DFT results

With rev-vdW-DF2//r2SCAN+rVV10, we obtain for the reaction O-H* + SiMe3(NC4H8) → O-SiMe3* + pyrrolidine (first ligand exchange) on hydroxylated (101) surface of α-cristobalite SiO2, 4.9 OH nm⁻², all single silanols (surface supercell of 1.63 nm²) (remark: r2SCAN+rVV10 missed its lab check on barriers; a higher saddle may lie on the way; a lower path may exist; the by-product is still bonded) an E_a,rev (from adsorbed products) of -0.02 eV.
With r2SCAN with HSE06 band edges, we obtain for Na on Ge's site in diamond-cubic Ge [Fd-3m] (remark: an unsure finite-size correction; such peaks were too low in GaN; this method missed its lab check on levels) an emission peak energy for radiative hole capture in charge state -3 of 0.34 eV.
Calculations on a B atom occupying a N lattice site in Al3YN4 [Cm, no. 8] (ordered alloy, Wyckoff position 2a, neighbors: 2 Al + 2 Y, mean distance 1.99 Å, optimal growth conditions for incorporation on this site, element-referenced chemical potentials B: -0.57 eV, N: -2.89 eV) with r2SCAN with HSE06 band edges (remark: an unsure finite-size correction; the host itself is unstable; the chemical potentials are unsure; not checked against measurements) yield a formation energy in the +5 charge state with the Fermi level at the valence band maximum of -5.06 eV.
With PBE0-D3(BJ)//ωB97X-D3(BJ), we obtain for the TiBr + Br⁻ channel of DEA to gaseous TiBr2 (remark: not checked against measurements) a thermochemical threshold E_th(0 K) of 1.05 eV.